- wurtzite AlN alloyed with Mg and Ta at 25% and 12.5% of the cation sites, respectively, film orientation (0001), -1% biaxial strain, single quasi-random Al₃₀Mg₁₂Ta₆N₄₈ supercell, mono-domain: LDA (remark: not checked against measurements) piezoelectric coefficient e33 1.98 C/m2, piezoelectric coefficient e31 -0.66 C/m2, piezoelectric coefficient e15 -0.39 C/m2, effective piezoelectric stress coefficient e31,f of a clamped film -1.61 C/m2
- wurtzite GaN alloyed with Zn and Ti at 8.33% and 8.33% of the cation sites, respectively, film orientation (0001), +2% biaxial strain, single quasi-random Ga₄₀Zn₄Ti₄N₄₈ supercell, mono-domain: LDA (remark: not checked against measurements) stiffness tensor element c11 310 GPa, stiffness tensor element c12 114 GPa, stiffness tensor element c13 101 GPa, stiffness tensor element c33 319 GPa, stiffness tensor element c44 89 GPa
- InGaZnO4 (P2/m), W on In's site next to a vacancy of Zn, Ga and Zn ordered in rows, charge +2, spin 1/2, on the In site with 6 O at a mean 2.19 Å, about C1 symmetry, nucleus: Ga with 5 O at 1.87 to 2.18 Å, 1.87 Å from the atom with the most spin: DD-PBE0 on HSE06 geometries (remark: not fully relaxed; the isotropic part lacks core polarization) Fermi contact term for ⁶⁹Ga -101 MHz, ⁶⁹Ga anisotropic hyperfine parameter b (A∥ = a + 2b) -0.71 MHz
- the gas-phase dissociative electron attachment e⁻ + InCl2(NHtBu) → InCl(NHtBu) + Cl⁻: B2GP-PLYP-D3(BJ)//ωB97X-D3(BJ) (remark: not checked against measurements) thermochemical threshold E_th(0 K) 0.29 eV